Calculated properties

crystal; space group; system; method; remark; result; experiment
NbGeO₄; P4̄2₁m, no. 113; SL with (m, n) = (2, 2); PBEsol; -; formation energy -2.14 eV atom⁻¹; -
AlB2-type HfB2; P6/mmm; -; r²SCAN; -; "D(E) averaged from about 0.4 eV below to about 0.4 eV above EF 0.093 states/eV per atom; polycrystalline shear modulus in the Voigt-Reuss-Hill approximation 253.1 GPa; Young's modulus (Voigt–Reuss–Hill average) 571.5 GPa; elastic constant C11 621.3 GPa; elastic constant C12 64.01 GPa; elastic constant C13 122.7 GPa"; shear modulus 228 GPa, Young's modulus 480 GPa (hexagonal)
KAu₂P; I4̄2d, no. 122; -; SCAN; doubtful; electron effective mass 0.39 m_0; -
FeCoNiPt; Pmm2; 1 + 1 superlattice; PET-OMat-S (machine-learned potential); -; B0 139 GPa; -
LiCu₃; I4/mmm, no. 139; -; r²SCAN; -; average volume per atom 11.6 Å³ per atom; -
ZrPdGa; P6₃/mmc, no. 194; -; PET-OMAD-S (machine-learned potential); -; "polycrystalline shear modulus in the Voigt-Reuss-Hill approximation 48.12 GPa; Young's modulus (Voigt–Reuss–Hill average) 128.5 GPa; elastic constant C11 239.1 GPa; elastic constant C12 102.6 GPa; elastic constant C13 96.54 GPa; elastic constant C33 142.2 GPa"; -
InAl2GaAs2Sb2; P1; -; r²SCAN; -; average volume per atom 27.2 Å³ per atom; -
NbSnAs; P4/nmm; -; HSE06; doubtful: it includes the strain energy of another functional's geometry; formation energy -0.19 eV atom⁻¹; -
LiScS₂; P3m1, no. 156; -; PBEsol; -; "hole effective mass mh* harmonically averaged over directions 0.476 m_0; median optical transition energy E_med 4.865 eV"; -
Ge2Po2TeS; P-1; 2 + 2 superlattice; r2SCAN+rVV10; -; theoretical VBM–CBM gap 0.00 eV; -
Sr₆SnSiO₂; P4/mmm, no. 123; SL with (m, n) = (2, 2); r²SCAN; -; average volume per atom 26.4 Å³ per atom; -
NaTiS₂; P3̄m1, no. 164; -; SevenNet-l3i5 (machine-learned potential); -; formation energy -1.37 eV atom⁻¹; -
Co₂PtPdCuSi; Pmm2, no. 25; SL with (m, n) = (3, 3); PBEsol; -; "D(E) averaged from about 0.4 eV below to about 0.4 eV above EF 1.015 states/eV per atom; spin polarization around the Fermi energy -58.79 %; largest on-site spin moment 1.914 Bohr magnetons"; -
AlTe; P6₃/mmc, no. 194; -; PBEsol; -; theoretical VBM–CBM gap 0.00 eV; -
Cs3RbK2As2; P3m1; -; HSE06; -; formation energy -0.33 eV atom⁻¹; -
Fe4Co2SiGe; P-4m2; 1 + 1 superlattice; r²SCAN; -; average volume per atom 11.1 Å³ per atom; -
FrCsPtH2; I4mm; 1 + 1 superlattice; PBEsol; doubtful; hole effective mass mh* harmonically averaged over directions 1.000 m_0; -
MgSiAsP; I2₁2₁2₁, no. 24; SL with (m, n) = (1, 1); PET-MAD-S 1.6 (machine-learned potential); -; Debye temperature derived from elastic moduli 399.6 K; -
MgCdGe2P4; R3m; 1 + 1 superlattice; PBEsol; -; average volume per atom 22.6 Å³ per atom; -
Y₄Ru₂Zn₂BC; P4/mmm, no. 123; SL with (m, n) = (1, 1); PBEsol; -; average volume per atom 19.0 Å³ per atom; -
YNiCuZn; R3m; -; PBEsol; -; D(E) averaged from about 0.4 eV below to about 0.4 eV above EF 0.566 states/eV per atom; -
Mg2Ag3In; P-3m1; -; HSE06; doubtful: it includes the strain energy of another functional's geometry; formation energy -0.20 eV atom⁻¹; -
YPtNiIn; P63mc; -; PBEsol; -; average volume per atom 18.4 Å³ per atom; -
Zr₂CoNiGe₂; Pmc2₁, no. 26; SL with (m, n) = (1, 1); r²SCAN; -; avg. distance from Ni to its 4 NNs 2.450 Å; -